Calculated properties

formula & space group & case & theory & remark & result \\
\hline
gaseous AlBrI & - & name: bromoiodoaluminium & binary-encounter-Bethe (BEB) theory on Hartree-Fock orbitals with an ωB97M-V threshold & this method missed its lab check & peak total electron-impact ionization cross section 12.4 Å² \\
tantalum monocarbide & Fm$\bar{3}$m, cubic & Mo randomly substituted for Ta, 12.0 per 100 lattice sites, or 24% of the Ta sites & DFT-PBEsol & - & density of states at the Fermi level 0.31 states/(eV atom) \\
initial complex formed between MoCl$_4$ and Cl$_2$ in the gas phase before the oxidative-addition step that yields MoCl$_6$ & - & triplet & ωB97X-D3(BJ) & - & entropy at 298 K and 1 bar relative to the separated reactants -127.4 J/(mol K); total Hirshfeld charge on the first reactant's atoms -0.17 e; net spin population on the first reactant's atoms 1.99 \\
GaN(0001) with a 3/4 ratio of F to top-layer Ga, after replacement of 5.7 N per nm² with 3 F per N & - & reaction N(surface) + 3 HF(g) → 3 F(surface) + NH3(g), 1.05 nm² cell & rev-vdW-DF2//r²SCAN+rVV10 & not checked against measurements; a rebuilt layer, which a real surface needn't reach; the polar slab has an unscreened field & mean reaction energy (from zero up to this coverage) -2.00 eV; mean reaction energy (from 3.8 per nm² up to this coverage) -1.57 eV \\
bare a-InGaZnO$_4$ & - & band of the symmetric C-H stretch of CH3 bonded to Al (the lower in wavenumber of 2 such; one mode per cell) at the reacting site before the step AlMe2* → AlMe* + Me* (earlier: AlMe3 monomer dissociates at its bond to Me), 1.2 nm² cell & r²SCAN+rVV10 & not checked against measurements; one small patch, and a learned potential made the glass & infrared intensity (per cell, field normal to the surface) 4.4 km/mol \\
Zr diffusion along the coincidence-site-lattice interface between Cu(111) and N-terminated WC-structured TaN(0001) & - & matched at 4:3 surface cells, rotated by 30°, TaN strained by -0.6% and -0.6% & RPBE & the same calculation in r2SCAN missed its lab check; an idealized interface & segregation energy from its most stable site in bulk Cu (negative if bound) -3.18 eV \\
SiH2(NEt2)2 adsorbed on bare Pd(111) & - & coverage 0.61 per nm², intact & r²SCAN+rVV10 & at best metastable, as a reacted form is lower in r2SCAN+rVV10 & shortest bond from adsorbate H to surface Pd 2.04 Å; largest change in C-H bond length on adsorption 0.045 Å; largest change in Si-N bond length on adsorption 0.028 Å; largest change in C-N bond length on adsorption -0.014 Å \\
hexagonal lanthanum(III) oxide & - & complex formed by a F-on-O substitution and a Hf-on-La substitution, charge +2, on the O site with 6 La at 2.73 Å & DFT (r2SCAN) & - & Bader charge of O (one atom 3.7 Å from the defect's centre) -1.36 e; Bader charge of La (mean over 2 atoms 4.0 Å from the defect's centre) 2.09 e; Bader charge of O (mean over 2 atoms 4.2 Å from the defect's centre) -1.36 e; Bader charge of La (one atom 4.3 Å from the defect's centre) 2.10 e; Bader charge of La (one atom 5.1 Å from the defect's centre) 2.10 e \\
O vacancy near the Si(001)/SiO$_2$ boundary (model no. 3) & - & 0.9 Å into the Si from interface 1, total charge 0, reaction: Si-Si + H2 → Si-H + H-Si & HSE06 + transition-state theory with a kT/h prefactor & one path at one site in one model; not checked against measurements & log10 of the zero-point-corrected forward rate per second (at 125 °C) -5.6; log10 of the zero-point-corrected forward rate per second (at 400 °C) 2.2; log10 of the zero-point-corrected reverse rate per second (at 125 °C) -12.3; log10 of the zero-point-corrected reverse rate per second (at 400 °C) -1.7 \\
bare InAs(110) & - & etch step PF3(g) → F (on 1 In) + PF2 (on 1 As) (PF3 breaking its P-F bond), 1.57 nm² cell & r²SCAN+rVV10 & its k-points omit Γ, so the gap may be too wide & theoretical gap of the thin slab with its surface states (before the step) 1.68 eV; theoretical gap of the thin slab with its surface states (with the products adsorbed) 1.67 eV \\
the reaction Ir(EtCp)(chd)* → Ir(chd)* + (EtCp)* on Ir(111) precovered with 7.4 O per nm² & - & 1.61 nm² cell, chd: 1,3-cyclohexadiene & r²SCAN+rVV10//rev-vdW-DF2 & the same calculation in rev-vdW-DF2 missed its lab check on clean surfaces' barriers; includes a transfer of charge that depends on the cell, and is probably overstated; an adsorbed state may be short-lived; only an estimate, as no saddle converged & activation barrier from the adsorbed reactant 0.52 eV \\
gaseous Mo(C2H5)I3 & - & - & r²SCAN-D4//ωB97X-D3(BJ) & the singlet is spin-contaminated, so the true gap may be twice this & energy of the singlet relative to the triplet 41.6 kJ/mol \\
SiO$_2$ (amorphous, surface OH: 4.1 nm⁻²) & - & band of the rock of CH3 bonded to C (mixed with the N-C stretch of CH2 bonded to C and N; C-C stretch of CH3 bonded to C; the lower in wavenumber of 2 such; one mode per cell) at the reacting site before the step O-H* + (O)2Hf(NEtMe)2* → (O)3Hf(NEtMe)* + HNEtMe (earlier: Hf(NEtMe)4 binds at O-H and loses NEtMe as HNEtMe, then the grafted group loses NEtMe as HNEtMe to another O-H), 1.5 nm² cell & rev-vdW-DF2 & not checked against measurements; one small patch, and a learned potential made the glass & infrared intensity (per cell, field normal to the surface) 17 km/mol \\
rearranged form of amorphous Si3N4 with NH2 and NH & - & one impact of a neutral 25 eV Ne atom, incident along the normal, on a line that passes 1.12 Å from N 4.2 Å below the top and 0.41 Å from Si 5.2 Å below the top, slab at 0 K, depths below the host's highest atom, negative above it & r²SCAN molecular dynamics & one trajectory, not a mean; a learned potential made the glass & gain in potential energy (at 147.4 fs) 7.15 eV; gain in potential energy (at 187.9 fs) 5.89 eV; gain in potential energy (at 228.4 fs) 5.87 eV \\
clean TiN(100) slab & - & F atom (bonded to Ti of the surface) of reacted CF (split into C (on N and Ti) and F (on Ti)), coverage 0.86 per nm² & RPBE ΔSCF on r²SCAN+rVV10 geometries & not checked against measurements; other products may be lower & core-level F 1s binding-energy shift (relative to F bonded to H in gaseous HF, after adding the adsorbate-free surface's work function) -7.78 eV \\
bare Ge(100), with buckled dimers (p(2×2)) & - & C atom (bonded to 3 H and Si; one of 6 alike) of intact adsorbed SiMe3(NHSiMe3), coverage 0.78 per nm² & HSE06 ΔSCF on r²SCAN+rVV10 geometries & its lab check passed, but had no case like this & core-level C 1s binding energy (from the vacuum level of the adsorbate-free surface, calibrated to one measured line) 289.43 eV \\
amorphous ternary oxide containing gallium and zinc in a mole ratio of 1 to 1 & - & O atom (bonded to 2 Ga and 1 Zn; 2.69 Å from the defect) at interstitial H (charge -1; as H on metal; nearest metals Zn at 1.7 Å, Ga at 1.8 Å, Zn at 3.1 Å, Zn at 3.2 Å and Ga at 3.2 Å) & DFT (r2SCAN) & such values missed their lab check; a learned potential made the glass; usually not the lowest form at this charge & quadrupole coupling C_Q of ¹⁷O 4.43 MHz; field-gradient asymmetry η 0.55 \\
fluorosilicate glass (SiOF) with 7% F (modelled as Si36F8O68) & - & one NH3 molecule, at one cell's bottleneck, in a ring of 10 Si and 10 O atoms, centred 2.28 Å from the nearest atom of the undisturbed glass, closest contact H to O 2.07 Å & transition-state theory on r²SCAN+rVV10 & not checked against measurements; the glass is a bond-switching model; may hold only below about 10^5 Pa; uncertain by an order of magnitude or more; a real film may be far more permeable & log10 of the permeability in mol/(m s Pa) (that cell's, dilute gas, 25 °C) -18.2 \\
amorphous In-Zn oxide (In:Zn = 1:2) & - & O atom (bonded to 1 In and 3 Zn at 1.90 to 2.32 Å), defect-free, quenched sample 7 & DFT (r2SCAN) & such values missed their lab check; a learned potential made the glass & quadrupole coupling C_Q of ¹⁷O 3.11 MHz; field-gradient asymmetry η 0.67 \\
formation of H$_2$SO$_4$ and GeH(OH)(SiH$_3$)$_2$ from S(O)$_2$(OH)(OOH) and GeH$_2$(SiH$_3$)$_2$ in aqueous solution & - & undissociated molecules at 1 mol/L in pure water, no explicit solvent & DLPNO-CCSD(T)/CBS//B3LYP-D4 plus ωB97M-V/SMD solvation & checked against only a few measurements & Gibbs energy of reaction at 25 °C -374.6 kJ/mol \\
a shorted capacitor of wurtzite Al0.67Sc0.33N (0001) between Ru(0001) electrodes & - & 8 cation planes thick, ordered alloy with zigzag chains of the rarer cation, hcp Ru strained to fit the film, abrupt single-domain model, with 2/3 N added for each outermost cation at its top interface, polarized toward the top interface & LDA on r²SCAN+rVV10 geometries & not checked against measurements & out-of-plane electric field in the film (negative if it opposes the polarization) 3.7 MV/cm \\
nitrogen ingress at the Co/Si-terminated (100) face of CoSi & - & the most weakly bound atom of an adsorbed layer of 10.3 N atoms/nm² (8 per cell), with the others left on the surface, from its most stable site on the surface to that up to 2.15 Å deep & RPBE on rescaled rev-vdW-DF2 geometries & not checked against measurements; metastable, as a structure with another adatom moved lies over 1 eV lower; a whole plane shifted sideways, so it may depend on the slab's size; the saddle leads to a state with a displaced host atom; not the effective barrier, as the route passes a lower minimum that would trap the atom & energy of the saddle point relative to the starting site (without zero-point energy) 0.05 eV \\
amorphous ternary oxide containing indium and zinc in a mole ratio of 1 to 3 & - & Zn atom (with a share of the trapped electrons; neighbours O at 1.98, 2.03 and 2.08 Å; nearest metal Zn at 2.86 Å; 4.31 Å from the defect) at interstitial H (charge -1; as a hydroxyl; nearest metals In at 2.4 Å, In at 2.5 Å, Zn at 2.6 Å, Zn at 2.8 Å and In at 3.0 Å) & DFT (r2SCAN) & not checked against measurements; a learned potential made the glass; it may ionize in a larger cell; metals trap two of the electrons, and in HSE06 such forms are almost never as stable as charge +1; without the cell's charged background, about 0.2 eV higher per unit of positive charge; with the core hole its sign may differ & initial-state Zn 1s binding-energy shift (relative to its element's mean in the defect-free film) 0.70 eV; initial-state Zn 1s binding-energy shift (relative to the same atom without the defect) 0.48 eV \\
ditungsten nitride & I4$_1$/amd, tetragonal & freestanding nanowire (growth direction [001], diameter 0.48 nm), 12 atoms per repeat, as W8N4 & PBEsol on rescaled r²SCAN geometries & not checked against measurements & excess energy over the bulk crystal (0 K) 1.846 eV/atom; excess energy per nominal surface area (0 K) 2.99 J/m² \\
Sn-decorated Σ5 (310)[001] symmetric tilt grain boundary in bcc W & - & substituting for W, 1.26 solute atoms per nm² & DFT (r2SCAN) & - & shortest Sn-W distance 2.72 Å; Bader charge of the Sn solute -0.06 e; expansion normal to the boundary, relative to the clean one 0.05 Å \\
PtAl2 & Fm-3m & Ta on Pt's site & optB86b-vdW on r²SCAN geometries & not checked against measurements & solution energy (against bulk Ta and bulk Pt) 4.93 eV \\
hydroxylated ($\bar{1}$11) surface of monoclinic HfO$_2$ with 2.3 terminal and 2.3 bridging OH groups per nm² & - & C atom (bonded to 3 H and Si; C-Si 1.87 Å) of intact adsorbed SiMe2Cl2, coverage 0.76 per nm² & PBEsol ΔSCF on r²SCAN+rVV10 geometries & not checked against measurements; partly dissociated, with a bond stretched by over 18%; at best metastable, as a reacted form is lower & core-level C 1s binding-energy shift (relative to C bonded to 3 H and Si in gaseous SiMe2Cl2) -1.27 eV \\
amorphous In-Ga-Zn oxide (In:Ga:Zn = 2:3:1) & - & O atom (bonded to 1 In, 1 Ga and 2 Zn; 2.94 Å from the defect) at an O vacancy holding one H (charge -1; as H on metal; the missing O was bonded to 1 In, 2 Ga and 1 Zn; nearest metals In at 1.6 Å, Ga at 2.0 Å, Ga at 2.1 Å, Zn at 2.7 Å and Ga at 3.5 Å) & HSE06 on r²SCAN geometries & such values missed their lab check; a learned potential made the glass; it may ionize in a larger cell; metals trap two of the electrons, and in HSE06 such forms are almost never as stable as charge +1 & quadrupole coupling C_Q of ¹⁷O -1.04 MHz \\
substitutional chlorine impurity (Cl_O) in an amorphous oxide of Ga and Zn in the atomic ratio 2:1 & - & at an O site originally bonded to Ga at 1.82 Å, Ga at 1.84 Å, Zn at 1.95 Å & HISS & a learned potential made the glass; not checked against measurements; one site in one model; one of its charges may have a lower form; includes a lasting rearrangement of the glass & transition level below conduction band (+1/-1) -0.46 eV \\
HfZrO4 & Pc & N on O's site next to Y on Zr's site, polar orthorhombic phase, Hf and Zr in alternate (001) planes, charge +3, spin 1/2, on the O site with 1 Hf and 2 Zr at a mean 2.11 Å, about C1 symmetry, nucleus: N with 2 O at 1.33 to 1.35 Å, 2 Hf at 2.25 to 2.72 Å and 1 Y at 2.35 Å, part of the defect and with the most spin & r²SCAN on HSE06 geometries & in a test radical the isotropic part was over 25% off the all-electron value & isotropic ¹⁴N hyperfine coupling a 41.4 MHz; axial ¹⁴N hyperfine coupling b (A∥ = a + 2b) 33.7 MHz \\
single sulfur atom on the (211) face of molybdenum & - & - & RPBE & not checked against measurements & adsorption energy from the free atom (negative if bound) -5.521 eV \\
vitreous HfSiO$_4$ & - & reaction Si-O + NH3 → Si-NH2 + H-O of one molecule with one Si-O bond, at one 1.62 Å bond picked as typical, with the attacked Si bonded to 4 O, and the leaving O to 2 Si at an angle of 138° to the bond, in the product & r²SCAN+rVV10 & a learned potential made the glass; other bonds change too & Bader charge of the attacked Si 3.21 e; Bader charge of the leaving O -1.45 e; Bader charge of the molecule's N -1.66 e; Bader charge of the transferred H 0.67 e \\